DFT results

Task: estimate the r2SCAN result for monoclinic TiIrSn [Cm].
Answer: elastic constant (C44) 66.3 GPa, elastic constant (C55) 63.8 GPa, elastic constant (C66) 62.8 GPa, elastic constant (C15) 30.2 GPa, elastic constant (C25) 8.0 GPa and elastic constant (C35) 14.2 GPa

Task: estimate the r2SCAN result for Sr-celsian (SrAl$_{2}$Si$_{2}$O$_{8}$) [C2/c].
Answer: elastic constant (C44) 23.4 GPa, elastic constant (C55) 47.0 GPa, elastic constant (C66) 13.8 GPa, elastic constant (C15) 15.5 GPa, elastic constant (C25) -15.8 GPa and elastic constant (C35) -0.6 GPa

Task: estimate the r2SCAN result for orthorhombic SrNiAl$_{4}$ [Pmma].
Answer: elastic constant (C44) 61.6 GPa, elastic constant (C55) 36.4 GPa and elastic constant (C66) 78.9 GPa

Task: estimate the r2SCAN result for tetragonal TiMn$_{12}$ [P$\bar{4}$m2].
Answer: elastic constant (C11) 166 GPa, elastic constant (C12) 5.0 GPa, elastic constant (C13) 32.0 GPa, elastic constant (C33) 136 GPa, elastic constant (C44) 69.1 GPa and elastic constant (C66) 41.7 GPa

Task: estimate the r2SCAN result for monoclinic AlPO$_{4}$ [C2].
Answer: elastic constant (C11) 20.0 GPa, elastic constant (C12) 5.7 GPa, elastic constant (C13) 4.5 GPa, elastic constant (C22) 45.5 GPa, elastic constant (C23) -5.6 GPa and elastic constant (C33) 32.3 GPa

Task: estimate the r2SCAN result for triclinic LiAlMo$_{2}$O$_{8}$ [P$\bar{1}$].
Answer: elastic constant (C44) 33.7 GPa, elastic constant (C55) 48.0 GPa, elastic constant (C66) 40.7 GPa, elastic constant (C14) 9.1 GPa, elastic constant (C15) 4.5 GPa and elastic constant (C16) -8.5 GPa

Q: What does r2SCAN give for monoclinic Pd$_{2}$PtSb$_{4}$ [C2/m]?
A: The elastic constant (C46) is 11.6 GPa.

Task: estimate the r2SCAN+U result for monoclinic GaCrF$_{4}$ [C2/c].
Answer: elastic constant (C11) 72.8 GPa, elastic constant (C12) 15.6 GPa, elastic constant (C13) 22.9 GPa, elastic constant (C22) 70.6 GPa, elastic constant (C23) 31.2 GPa and elastic constant (C33) 73.1 GPa